Simulation summary

Compound & Symmetry & Functional & Result \\
\hline
Hg5O4Cl2 & Ibam & r2SCAN & average QTAIM atomic volume of Hg 21.3 Å³; average QTAIM atomic volume of O 12.7 Å³; average QTAIM atomic volume of Cl 27.1 Å³ \\
CrMg$_5$S$_6$ & C2/m, no. 12 & r2SCAN & average QTAIM atomic volume of Mg 5.6 Å³; average QTAIM atomic volume of Cr 11.4 Å³; average QTAIM atomic volume of S 28.4 Å³ \\
NbMnPd4 & C2/m & r2SCAN & average QTAIM atomic volume of Nb 13.4 Å³; average QTAIM atomic volume of Mn 11.3 Å³; average QTAIM atomic volume of Pd 16.7 Å³ \\
Na$_2$VSO$_4$F$_3$ & P$\bar{1}$, no. 2 & r2SCAN+U & average QTAIM atomic volume of Na 8.6 Å³; average QTAIM atomic volume of V 7.8 Å³; average QTAIM atomic volume of S 3.5 Å³; average QTAIM atomic volume of O 15.9 Å³; average QTAIM atomic volume of F 14.9 Å³ \\
IrInBa$_2$O$_6$ & C2/m, no. 12 & r2SCAN & average QTAIM atomic volume of Ba 22.5 Å³; average QTAIM atomic volume of In 11.1 Å³; average QTAIM atomic volume of Ir 11.0 Å³; average QTAIM atomic volume of O 12.9 Å³ \\
InSc$_2$CuS$_4$ & Cmcm, no. 63 & r2SCAN & average QTAIM atomic volume of Cu 12.1 Å³; average QTAIM atomic volume of Sc 10.5 Å³; average QTAIM atomic volume of In 24.1 Å³; average QTAIM atomic volume of S 26.0 Å³ \\
CrCuKSe$_2$S & P2$_1$/m, no. 11 & r2SCAN & average QTAIM atomic volume of K 21.2 Å³; average QTAIM atomic volume of Cu 12.7 Å³; average QTAIM atomic volume of Cr 10.2 Å³; average QTAIM atomic volume of Se 31.3 Å³; average QTAIM atomic volume of S 25.4 Å³ \\
Li2FeBr4 & Cmmm & r2SCAN+U & average QTAIM atomic volume of Li 3.9 Å³; average QTAIM atomic volume of Fe 11.9 Å³; average QTAIM atomic volume of Br 35.9 Å³ \\
SrOsO3 & C2/m & r2SCAN & average QTAIM atomic volume of Sr 16.9 Å³; average QTAIM atomic volume of Os 14.5 Å³; average QTAIM atomic volume of O 15.0 Å³ \\
NpTlKCl$_6$ & P$\bar{3}$1c, no. 163 & r2SCAN+U & average QTAIM atomic volume of K 22.0 Å³; average QTAIM atomic volume of Tl 34.1 Å³; average QTAIM atomic volume of Np 18.4 Å³; average QTAIM atomic volume of Cl 36.2 Å³ \\
Na$_5$I$_4$Cl & I4/mmm, no. 139 & r2SCAN+rVV10 & average QTAIM atomic volume of Na 10.1 Å³; average QTAIM atomic volume of I 53.9 Å³; average QTAIM atomic volume of Cl 42.0 Å³ \\
C16H8Br2F4N2 & P-1 & r2SCAN+rVV10 & average QTAIM atomic volume of C 9.6 Å³; average QTAIM atomic volume of H 6.4 Å³; average QTAIM atomic volume of N 14.8 Å³; average QTAIM atomic volume of Br 33.2 Å³; average QTAIM atomic volume of F 16.0 Å³ \\